DFT results

Within PBEsol on r²SCAN geometries, P on Ta's site in amorphous Ta40W35Si25 (mean over sites) (remark: not checked against measurements; a learned potential made the glass; some hops differ from the host atom's; only 1 site gave a value; sites were chosen for an easy hop of the host's atom) is found to have a binding energy to a neighboring Ta vacancy (positive = attractive) of 0.21 eV and a ΔQ relative to Ta self-diffusion (ΔE$_{m}$ − E$_{b}$, vacancy mechanism, E$_{b}$ > 0 for attraction) of -0.36 eV. The hafnium–silicon complex (Hf$_{Ge}$–Si$_{Ge}$) in alpha-quartz GeO$_{2}$ (charge +1, spin 1/2, about C1 symmetry, nucleus: Si with 4 O at 1.59 to 1.69 Å, part of the defect, 1.69 Å from the atom with the most spin) was studied in r²SCAN on HSE06 geometries (remark: HSE06, which gave the structure, may spread the hole too far; the isotropic part lacks core polarization), where its A$_{iso}$(²⁹Si) equals 26.0 MHz and its ²⁹Si dipolar hyperfine coupling T (A∥ = a$_{iso}$ + 2T) equals 0.46 MHz. Within RPBE on r²SCAN geometries, vacancy-mediated zinc diffusion in MoC [P$\bar{6}$m2] (replacing carbon, with a carbon-site vacancy as its partner) (remark: not checked against measurements; activation energies built on it missed their lab check) is found to have an activation energy for migration within the (001) plane of 1.89 eV, an upper bound on the 3D migration barrier of 4.58 eV and a highest transition-state energy among the impurity hops, referenced to the ground-state impurity–vacancy complex of 0.93 eV. Within RPBE//rev-vdW-DF2, an acetylacetonate (acac) adlayer on Ir(100) (1.86 nm² cell, acac: acetylacetonate) (remark: not checked against measurements) is found to have an average formation energy ΔE$_{form}$ per adsorbed species at 0.5 adsorbates/nm², with gaseous CH$_{4}$, H$_{2}$O and H$_{2}$ as references of 6.07 eV, an average formation energy ΔE$_{form}$ per adsorbed species at 1.1 adsorbates/nm², with gaseous CH$_{4}$, H$_{2}$O and H$_{2}$ as references of 6.06 eV, an average formation energy ΔE$_{form}$ per adsorbed species at 1.6 adsorbates/nm², with gaseous CH$_{4}$, H$_{2}$O and H$_{2}$ as references of 6.08 eV, an average formation energy ΔE$_{form}$ per adsorbed species at 2.1 adsorbates/nm², with gaseous CH$_{4}$, H$_{2}$O and H$_{2}$ as references of 6.25 eV, an average formation energy ΔE$_{form}$ per adsorbed species at 2.7 adsorbates/nm², with gaseous CH$_{4}$, H$_{2}$O and H$_{2}$ as references of 6.35 eV and an average formation energy ΔE$_{form}$ per adsorbed species at 3.2 adsorbates/nm², with gaseous CH$_{4}$, H$_{2}$O and H$_{2}$ as references of 6.87 eV. Within r²SCAN, the scandium–hydrogen complex (Sc$_{Hf}$–H$_{i}$) in HfZrO$_{4}$ [Pc] (total magnetic moment 1 μB for q = +1 and 0 μB for q = 0, metastable configuration at q = +1) (remark: one charge would lose its carrier to a band; such values missed their lab check) is found to have an effective phonon energy at charge +1, +1/0 configuration coordinate of 25 meV, a Franck–Condon shift d$_{FC}$ in charge state 0, from the geometry of charge state +1 of 0.95 eV, a mean number of phonons emitted (Huang–Rhys factor) on relaxing in charge state 0 from the charge +1 geometry of 22, an effective phonon energy at charge 0, +1/0 configuration coordinate of 35 meV and an emission FWHM at 0 K for electron capture in charge state +1 of 0.54 eV. Within PBE0-D3(BJ)/SMD//B3LYP-D4, the aqueous oxidation of the Si-Si bond of SiF3-SiH2CH3 (a cluster model of carbon-doped silicon) by H2O2 (explicit solvation by 3 extra waters, 1 molar etchant, oxidation in more than one elementary step) (remark: this method missed its lab check; in ωB97M-V/SMD it lies below a neighboring minimum, so is no barrier from that side) is found to have a Gibbs free energy of the first transition state (Si-O bond formation and H transfer) relative to the separated reactants at 25 °C of 35.1 kJ mol⁻¹. the protolytic elimination of HCl from Sn(CH$_{3}$O)$_{3}$Cl + CH$_{3}$OH to form Sn(CH$_{3}$O)$_{4}$ in the gas phase was studied in ωB97X-D3(BJ), where its Sn-O bond length in the first product (bond formed by the reaction) equals 1.94 Å, its Mayer's bond order for the new tin-oxygen bond in the first-listed product equals 0.92, its Hirshfeld atomic charge of tin in product 1 equals 0.80 e, its H-Cl bond length in the second product (bond formed by the reaction) equals 1.28 Å and its Mayer bond order (MBO) of the newly formed H–Cl bond in the second product equals 0.99. a bilayer of H-MoSTe (S-Mo-Te from the bottom) on H-MoSTe (Te-Mo-S from the bottom) sliding from AbA BcB to AbA CaC stacking (sites labeled bottom to top, uppercase for anions and lowercase for cations) was studied in rev-vdW-DF2 (remark: the same calculation in r2SCAN+rVV10 missed its lab check; sensitive to the choice of valence shells), where its shear domain wall width (Frenkel-Kontorova model) equals 3.56 nm.